DFT results

MgHfPt6 (space group P4/mmm) was studied in DFT-r2SCAN, where its bare Drude plasma energy equals 4.54 eV, its lowest of the three principal unscreened plasma energies equals 4.06 eV, its lowest plasmon excitation energy equals 21.42 eV, its opaque-surface solar absorptance α_sol equals 42 %, its daylight transmittance of a 10 nm film equals 14 % and its hyperbolic window width equals 0.00 eV.
orthorhombic Ca2Fe2Co3C4 (space group Fmmm) was studied in DFT-r2SCAN, where its absorption cross section per particle volume (C_abs/V) for a small sphere immersed in water, 400 to 700 nm equals 15 μm²/μm³ and its absorption cross section per particle volume (C_abs/V) for a small sphere immersed in water, 700 to 1350 nm equals 4.0 μm²/μm³.
tetragonal Ta6WRh (space group I4/mmm) was studied in DFT-r2SCAN, where its EFG tensor eigenvalue Vzz for W equals -32.8 ×10²¹ V/m², its EFG asymmetry parameter η at the W site equals 0.00, its EFG tensor eigenvalue Vzz for Rh equals 2.05 ×10²¹ V/m² and its EFG asymmetry parameter η at the Rh site equals 0.00.
hexagonal Y3AgSiSe7 (space group P63) was studied in DFT-r2SCAN, where its electron effective mass in the ab plane equals 1.1 m_0 and its effective electron mass in the c direction equals 0.74 m_0.
Within DFT-r2SCAN, orthorhombic BaCe2NpN5 (space group Immm) is found to have a barium 5p occupation number per atom of 5.9, a DOS-weighted average of E − E_VBM over occupied Ba 5p states of -13.63 eV, a cerium 5d occupation number per atom of 1.6, a DOS-weighted average of E − E_VBM over occupied Ce 5d states of -3.15 eV, a cerium 4f occupation number per atom of 1.0 and a DOS-weighted average of E − E_VBM over occupied Ce 4f states of -1.16 eV.
Rh5PdAl6 (space group Immm) was studied in DFT-r2SCAN, where its bare Drude plasma energy equals 4.54 eV, its lowest of the three principal unscreened plasma energies equals 4.26 eV, its lowest plasmon excitation energy equals 19.73 eV, its plasmonic FOM (−Re ε/Im ε) at 633 nm equals 0.16, its opaque-surface solar absorptance α_sol equals 44 % and its daylight transmittance of a 10 nm film equals 39 %.
Within r2SCAN+rVV10, triclinic C12H12AgCuN3O7 (space group P-1) is found to have an E_form of -0.3 eV/atom.
Within DFT-r2SCAN, LaPd6Sb4 (space group P-6m2) is found to have a bare plasma frequency ωpl of 3.53 eV, a square root of the mean-square Fermi velocity of 5.35 ×10⁵ m/s, an interconnect figure of merit ρλ of 22.2 ×10⁻¹⁶ Ω m², a minimum unscreened plasma frequency of 3.04 eV, a maximum plasma frequency of 4.33 eV and a product of bulk resistivity and mean free path (ρ0λ) along the optimal axis of 15.4 ×10⁻¹⁶ Ω m².
Within DFT-r2SCAN, monoclinic Fe3Se4S2 (space group Pm) is found to have an atomic volume of 15 Å3/atom.
Within DFT-r2SCAN, cubic Rh2CrGe (space group Fm-3m) is found to have a wavelength of the dip in reflectivity of 400 nm and a reflectivity at the dip of 43 %.
Within r2SCAN+U, trigonal LiYMo3O8 (space group P3m1) is found to have an average electron effective mass of 6.70 m_0.
Within r2SCAN+rVV10, orthorhombic RbLiUS3 (space group Cmcm) is found to have a minimum lithium–sulfur bond distance d_min of 2.39 angstrom, a minimum uranium–sulfur bond distance d_min of 2.72 angstrom and a minimum rubidium–sulfur bond distance d_min of 3.35 angstrom.
orthorhombic Mg14ZnCrO16 (space group Pmmm) was studied in DFT-HSE06, where its maximum absolute local magnetic moment on Cr (atomic-sphere integration) equals 3.16 Bohr magnetons.
orthorhombic Ca2LaFe3O8 (space group Pmc21) was studied in r2SCAN+U, where its E_form equals -2.6 eV/atom.
Within DFT-HSE06, Na2LaYF8 (space group I-4m2) is found to have a theoretical smallest direct gap of 9.12 eV and a theoretical band gap including spin-orbit coupling of 9.09 eV.
Within r2SCAN+rVV10 shifted to the HSE06 gap, orthorhombic KH2SCl (space group Pmma) is found to have a static refractive index n(0) of 1.59, an optical permittivity ε_opt of 2.52, a real part of the complex refractive index at 589 nm of 1.61, a long-wavelength birefringence of 0.091, a birefringence Δn at 589 nm of 0.098 and an Abbe's number of 40.
Within DFT-r2SCAN, KNaLiPS4 (space group I-4) is found to have an energy above hull (E_hull) of 0.0 meV atom⁻¹, a cohesive energy of the solid of 3.46 eV/atom and a crystal density of 2.07 g cm⁻³.
Within DFT-r2SCAN, orthorhombic FeIrSi (space group Pnma) is found to have an average Fe Bader charge of 0.53 e, an average Ir Bader charge of -1.42 e and an average Si Bader charge of 0.89 e.
trigonal InTa2S6 (space group P-3m1) was studied in DFT-r2SCAN, where its In-5s N(EF) per eV per In atom equals 0.28, its In-5p N(EF) per eV per In atom equals 0.094, its Ta-5d N(EF) per eV per Ta atom equals 0.65 and its S-3p N(EF) per eV per S atom equals 0.10.
Ca3Zn4Ga2 (space group C2/m) was studied in DFT-r2SCAN, where its electronic DOS at the Fermi energy equals 0.44 per eV per atom.
Within r2SCAN shifted to the HSE06 gap, monoclinic Rb2Pu3RuO12 (space group P2) is found to have a theoretical E_onset − Eg of 0.03 eV, an E_onset (direct absorption, α = 10/μm) of 2.47 eV, an α at 589 nm (direct transitions only) of 5.0 per μm and an ideal PCE at 0.5 μm absorber thickness (direct transitions only) of 24.2 %.
Within DFT-r2SCAN, orthorhombic Na3Cu4S4 (space group Pbam) is found to have a bare plasma frequency ωpl of 2.03 eV, a square root of the mean-square Fermi velocity of 3.04 ×10⁵ m/s, an interconnect figure of merit ρλ of 42.3 ×10⁻¹⁶ Ω m², a minimum unscreened plasma frequency of 0.26 eV, a maximum plasma frequency of 3.50 eV and a product of bulk resistivity and mean free path (ρ0λ) along the optimal axis of 14.5 ×10⁻¹⁶ Ω m².
BaAcGaS4 (space group P21/m) was studied in DFT-HSE06, where its theoretical smallest direct gap equals 2.92 eV, its theoretical band gap including spin-orbit coupling equals 2.69 eV and its theoretical minimum direct band gap with spin-orbit coupling equals 2.92 eV.
tetragonal V5Cr4Ru (space group P4/mmm) was studied in DFT-r2SCAN, where its absorptive part ε2 of the interband dielectric function averaged from 800 to 2500 nm equals 24.
Within DFT-r2SCAN, hexagonal Sc2Ni12As7 (space group P-6) is found to have an arsenic 4p occupation number per atom of 3.9 and an occupied As 4p band center relative to the Fermi level of -5.18 eV.
Within DFT-r2SCAN, monoclinic Sr8In2Ga (space group C2/m) is found to have a m(In) of -0.05 Bohr magnetons and a m(Ga) of -0.20 Bohr magnetons.
monoclinic FeNiGe (space group P21/m) was studied in DFT-r2SCAN, where its Fe-3d N(EF) per eV per Fe atom equals 0.53, its Ni-3d N(EF) per eV per Ni atom equals 0.38, its Ge-4s N(EF) per eV per Ge atom equals 0.033 and its Ge-4p N(EF) per eV per Ge atom equals 0.20.
Within DFT-r2SCAN, tetragonal SrYbH2Cl2 (space group P4mm) is found to have an atomic volume of 18 Å3/atom.
tetragonal Ca2Rh4Ga3Ge (space group P-4m2) was studied in DFT-r2SCAN, where its second-order elastic constant C11 equals 166 GPa, its second-order elastic constant C12 equals 85.7 GPa, its second-order elastic constant C13 equals 98.4 GPa, its second-order elastic constant C33 equals 154 GPa, its second-order elastic constant C44 equals 27.6 GPa and its second-order elastic constant C66 equals 32.0 GPa.
Within DFT-r2SCAN, La2AuGa7 (space group P-4m2) is found to have an average Bader volume of La of 23.1 Å³, an average Bader volume of Au of 24.7 Å³ and an average Bader volume of Ga of 18.9 Å³.
Within DFT-r2SCAN, trigonal Ni2Ga2Ge (space group P-3m1) is found to have a perceptual lightness L* of 78, a CIELAB a* of 2, a CIE b* of 3 and a chroma C* of 4.
orthorhombic La2CoRhGe4 (space group Amm2) was studied in DFT-r2SCAN, where its product of resistivity and electron mean free path along the least favourable axis equals 59.2 ×10⁻¹⁶ Ω m².